Calculated properties

Pd6AuSb2 in C2/m, monoclinic | r2SCAN | volume 17 Å³ per atom
AuSnSe2 in R-3m, rhombohedral | r2SCAN | volume 23 Å³ per atom
Rb4(O2)2Cl in P2/m, monoclinic | r²SCAN+rVV10 | volume 26 Å³ per atom
CaRhIr2Ga4 in R-3m, rhombohedral | r2SCAN | volume 17 Å³ per atom